Simulation summary

According to r²SCAN, Hf₂LaKO₆ (C2/m, #12) has a formation energy of -3.5 eV per atom.
At the r2SCAN+rVV10+SOC level, PbZnPt₃Sb (Amm2, #38) shows a formation energy of -0.3 eV per atom.
At the PET-OMat-S (machine-learned potential) level, Cu₆PtPdCdMg₃ (R3m, #160) shows a formation energy of -0.3 eV per atom.
According to OFR2, ZnAu₂Mg₃ (P4/mmm, #123) (remark: doubtful: it includes the strain energy of another functional's geometry) has a formation energy of -0.4 eV per atom.
At the r²SCAN level, IrRu₂Ti₄ (P1̄, #2) shows a formation energy of -0.8 eV per atom.
At the PET-MAD-S 1.6+D3(BJ) (machine-learned potential) level, magnesium telluride (MgTe) (P4₂/mnm, #136) shows a formation energy of -1.0 eV per atom. When MgTe (wurtzite (B4), P63mc) is measured, the formation enthalpy is -208 kJ/mol (298 K).
According to GGA-PBEsol, In₄Au₄Cu₃Co (P2/m, #10) has a formation energy of 0.0 eV per atom.
According to r²SCAN, AlGaS₂Se (Cm, #8) has a formation energy of -1.0 eV per atom.